DFT results

According to r2SCAN+U, RbCo5Ti5F36 [P-1] has a calculated density of 2.34 g/cm3 and an energy relative to competing phases of 26 meV atom⁻¹.
At the r2SCAN+rVV10 level, MgSO3·5H2O [No. 1] shows a shear modulus G of 19 GPa and a modulus of elasticity in tension of 49 GPa.
According to r2SCAN+rVV10, BiOS [No. 2] has a volume of 19.5 Å³/atom.
At the r2SCAN+rVV10 level, GaInS3 [No. 58] shows a calculated density of 4.17 g/cm3, an energy relative to competing phases of -8 meV atom⁻¹ and a cohesive energy per atom of 3.77 eV per atom.
According to r2SCAN, V3Cu2 [Fmmm] (remark: the magnetic order is undecided) has a total magnetic moment per atom of 0.00 μB per atom.
According to r2SCAN, LiTi2(PO4)3 (lithium titanium phosphate) [No. 167] has a bulk modulus of 102 GPa.
According to r2SCAN, Sc6V6C2NH [Ima2] (remark: the magnetic order is undecided) has a total magnetic moment per atom of 0.04 μB per atom.
At the r2SCAN level, VSr2O4F [No. 14] shows a calculated density of 4.06 g/cm3, an energy relative to competing phases of 20 meV atom⁻¹ and a cohesive energy per atom of 5.90 eV per atom.
According to r2SCAN, YRuO4 [P2/c] has a heat of formation of -2.28 eV per atom.
At the r2SCAN+U level, Ge3MoO6 [P-1] shows a max. atomic moment of 1.06 μ_B, a spontaneous magnetization of 0.00 T and an energetic preference for ferromagnetism over the lowest-lying alternative ordering of -48 meV per magnetic atom.
According to r2SCAN+rVV10, Zn2SeS [No. 33] has a bulk modulus of 74 GPa.
At the the learned potential PET-MAD, at its own relaxed structure and not DFT's level, HfC2O6 [No. 122] shows a volume V after geometry optimisation with a machine-learned force field of 13.47 Å³/atom, an E_f (MLIP energies, MLIP-relaxed geometries) of -2.086 eV per atom and an energy relative to competing phases from a machine-learning potential at its own optimized geometries of 96 meV atom⁻¹.
At the HSE06 level, Be4Nb3TaB4 [No. 101] shows a theoretical band-gap energy of 0.00 eV.
At the r2SCAN level, TiWB2 [I41md] shows a total magnetic moment per atom of 0.00 μB per atom.
At the r2SCAN+rVV10 level, Li2MgAs2 [C2/m] shows a heat of formation of -0.66 eV per atom.
At the r2SCAN+U level, FeBiCaO4 [No. 7] shows a total magnetic moment per atom of 0.00 μB per atom.